MnNiF6 (R-3): theory against experiment

Lattice constant c
- calculated, GGA-PBEsol: 13.05 Å
- calculated, r²SCAN: 13.15 Å
- lab: 13.17 Å (LiSbF6 type)

Lattice constant a
- calculated, r²SCAN: 4.904 Å
- calculated, GGA-PBEsol: 4.949 Å
- lab: 4.91 Å (LiSbF6 type)

Curie-Weiss temperature
- calculated, r²SCAN+U fit to orders: 60 K
- calculated, r²SCAN+U: 60 K
- lab: 44 K (LiSbF6 type)